luzonite-type In0.25Ga0.75N, N_{In} defect, in equilibrium with the phases into which the crystal would decompose
functional: r²SCAN with HSE06 band edges
remark: further charges may be stable
formation energy E_f of the defect with charge +2 for a Fermi level at the top of the valence band: 4.67 eV
formation energy E_f of the defect with charge +1 for a Fermi level at the top of the valence band: 5.33 eV
formation energy E_f of the defect with charge 0 for a Fermi level at the top of the valence band: 7.39 eV